tetragonal Al1 Ni6 Ti1 (P4/mmm) by r²SCAN+rVV10 => DOS within ~0.4 eV of EF 0.720 states/eV per atom
tetragonal B2 Nb3 (P4/mbm), Al_{Nb} (6-fold site), 1-in-18 replacement by DFT (r2SCAN) => DOS within ~0.4 eV of EF 0.322 states/eV per atom
orthorhombic Cu10 Sr1 Zr1 (Pmmm) by hybrid DFT (HSE06) => DOS within ~0.4 eV of EF 0.405 states/eV per atom
monoclinic Sc5 Si6 (P2/m) by hybrid DFT (HSE06) => DOS within ~0.4 eV of EF 0.333 states/eV per atom